Simulation summary

[r²SCAN] Sr2PO3N in Pnma, (010) surface, ending in O over Sr2PON: displacement of surface oxygen atoms away from the middle of the slab = -0.15 angstrom
[r²SCAN] Pd3In7 intermetallic in Im-3m, (100) surface, terminated by half a layer of In over 4 In: displacement of surface indium atoms away from the middle of the slab = 0.17 angstrom
[r²SCAN] AgO5PSn (110) surface in C2/c, terminated by Ag over O and OP: displacement of surface silver atoms away from the middle of the slab = -0.31 angstrom
[r²SCAN] β′-AuZn (111) surface, terminated by half a layer of Au over Zn: displacement of surface gold atoms away from the middle of the slab = -0.45 angstrom
[r²SCAN] marcasite-type iron diselenide (101) surface in Pnnm, terminated by Se over Fe: displacement of surface selenium atoms away from the middle of the slab = -0.07 angstrom
[r2SCAN+rVV10] CdHK2S4Sb (001) surface in P-1, terminated by K over Sb: displacement of surface potassium atoms away from the middle of the slab = -0.30 angstrom
[r²SCAN] tetragonal zirconium trialuminide (114) surface, terminated by ZrAl3 over ZrAl3: displacement of surface zirconium atoms away from the middle of the slab = -0.06 angstrom
[r²SCAN] Pt3Pb2Se2 (platinum lead selenide) in Cmcm, (010) surface, terminated by PtSe2 over Pb: displacement of surface selenium atoms away from the middle of the slab = 0.03 angstrom, displacement of surface platinum atoms away from the middle of the slab = -0.45 angstrom